Calculated properties

With r2SCAN+rVV10, we obtain for a neutral vacancy on the Ba sublattice (V_Ba) (6-fold site) in Ba₃NiN₂O (P4/mmm) (28-site supercell) a cell spin magnetic moment of 6 μB and a largest atomic spin magnetic moment of 1.006 μB.

With r²SCAN, we obtain for the neutral F self-interstitial (Fᵢ) in InMnVF₆ (P312) (27-site supercell) a cell spin magnetic moment of 20 μB and a largest atomic spin magnetic moment of 4.403 μB.

Calculations on Bi substituting for Ge (site 2 of 2) in SnGe3O8 (C2) (1 in 6) with BLYP yield a cell spin magnetic moment of 1.001 μB and a largest atomic spin magnetic moment of 0.244 μB.

Calculations on Co at the Cu position (Co_Cu) in Na₅CuO₂S (P4/mmm) (1 out of 4) with TASK yield a cell spin magnetic moment of 1.991 μB and a largest atomic spin magnetic moment of 1.983 μB.

Calculations on neutral interstitial C (Cᵢ) in MnCo₇ (Fm3̄m) (32-site supercell) with r²SCAN (remark: doubtful) yield a cell spin magnetic moment of 62.02 μB.

Calculations on neutral interstitial F (Fᵢ) in Hf₂ZrTiO₈ (P4̄2m) (24-site supercell) with HSE06 (remark: doubtful) yield a cell spin magnetic moment of 0.250 μB and a largest atomic spin magnetic moment of 0.029 μB.

Calculations on a neutral vacancy on the O sublattice (V_O) (3-fold site) in Ca₂MnSbO₆ (C2/m) (40-site supercell) with r2SCAN+rVV10 (remark: not the ground state) yield a cell spin magnetic moment of 16 μB and a largest atomic spin magnetic moment of 3.423 μB.

Calculations on Ti at the W position (Ti_W) in scheelite-type BaWO₄ (I4₁/a) (1 out of 8) with r²SCAN yield a cell spin magnetic moment of 2 μB and a largest atomic spin magnetic moment of 0.445 μB.

Calculations on the neutral Mg self-interstitial (Mgᵢ) in CaMg₂AsSb (P3m1) (45-site supercell) with LDA (remark: doubtful) yield a cell spin magnetic moment of 0.160 μB and a largest atomic spin magnetic moment of 0.010 μB.

Calculations on a neutral S-on-Pd antisite in U2PdS4 (Fdd2) (28-atom cell) with PBEsol yield a cell spin magnetic moment of 16 μB and a largest atomic spin magnetic moment of 1.802 μB.

Calculations on Bi at the Se position (Bi_Se) in InGa₃Te₃Se (P3m1) (1 out of 4) with r2SCAN+rVV10 (remark: doubtful: the moment doesn't fit the electron count, so bands are partly filled on this k-mesh) yield a cell spin magnetic moment of 0.556 μB and a largest atomic spin magnetic moment of 0.049 μB.

With r2SCAN+D3(BJ)-ATM, we obtain for a neutral Sc vacancy (site 3 of 3) in Y2Sc5InN8 (C2/m) (32-atom cell) (remark: doubtful: the moment doesn't fit the electron count, so bands are partly filled on this k-mesh) a cell spin magnetic moment of 2.52 μB and a largest atomic spin magnetic moment of 0.589 μB.